First-principles data

Crystal; Space group; Case; Functional; Result
Cu2In3Sn; Amm2; under 1.5 GPa; r2SCAN; volume per atom 20 A^3/atom
ScGa2AlO6; R3; -; MACE-MPA-0 (machine-learned potential); "Hill-averaged shear modulus GH 86.71 GPa; VRH-averaged elastic modulus E 225.5 GPa; elastic stiffness constant C11 343.0 GPa; elastic stiffness constant C12 156.1 GPa; elastic stiffness constant C13 107.8 GPa; elastic stiffness constant C33 282.2 GPa"